r2SCAN predicts that a Ga atom (neighbours O at 1.82, 1.84 and 1.88 Å; H at 1.63 Å; nearest metal In at 2.89 Å; 1.63 Å from the defect) at interstitial H (charge -1; as H on metal; nearest metals Ga at 1.6 Å, In at 2.1 Å, Zn at 2.6 Å, Zn at 3.2 Å and Zn at 3.3 Å) in a-InGaZnO₄ (cooling rate 3 K/ps) (remark: such values missed their lab check; a learned potential made the glass; usually not the lowest form at this charge; includes a lasting rearrangement of the glass) has a ⁷¹Ga C_Q of 12.1 MHz and an EFG asymmetry parameter η of 0.82.

r²SCAN with semicore states gives a Ga atom (bonded to 4 O at 1.83 to 1.90 Å) (the higher in coupling of 2 such) in Ga₂O₃ in the amorphous state (quenched structure 1, no defects) (remark: such values missed their lab check; a learned potential made the glass) a ⁷¹Ga C_Q of -22.2 MHz.